According to GGA-PBEsol, intermetallic Hf₂TaAl in P4/mmm has a K0 of 135 GPa.
According to LDA, SiB in R3m has an atomic volume of 10.1 Å3/atom.
According to B3LYP, In4PAsSb2 in P-42m has a calculated energy band gap of 0.00 eV.
At the r²SCAN level, the scandium silver copper silicide ScAgCuSi in F4̄3m shows an electronic density of states near the Fermi level (within about 0.2 eV) of 0.279 states/eV per atom, a ⟨vF⟩ of 8.083 10⁵ m/s, a ħω_p (directional average) of 5.633 eV and a direction-averaged ρλ of 12.76 10⁻¹⁶ Ω m².
According to LDA, the rubidium lithium sulfide RbLiS in P4/nmm has a calculated min. direct gap of 2.589 eV.
According to HISS, the scandium indium aluminum nitride Sc₃In₃Al₂N₈ in P2/m has a calculated energy band gap of 3.88 eV.
According to HSE, L12 MnNi3 in Pm-3m (+0.8% biaxial strain in the (001) plane) (remark: without LO-TO splitting) has a highest phonon wavenumber at q = 0 (without LO–TO splitting) of 290 cm^-1.
According to HSE, the barium silver antimonide BaAgSb in P6₃/mmc has a calculated min. direct gap of 1.112 eV.